First-principles data

Task: estimate the r²SCAN-D4//ωB97X-D3(BJ) result for the gas-phase electron-impact dissociative ionization ZnHI + e⁻ → I⁺ + ZnH + 2e⁻ (remark: not checked against measurements).
Answer: thermochemical threshold energy at 0 K 13.78 eV